Simulation summary

Calculations on La₂VTcO₆ (space group R-3) with r2SCAN+U yield a ΔH_f of -2.98 eV atom⁻¹.